formula & symmetry & system & theory & surface energy [J/m2] \\
\hline
AgCo₃ (100) surface & I4/mmm, No. 139 & 5.5 Å film & PBE & 1.8 \\
HfTi3 & P63/mmc & (0001) surface, 4.7 Å film & PET-OMat-S (machine-learned potential) & 1.5 \\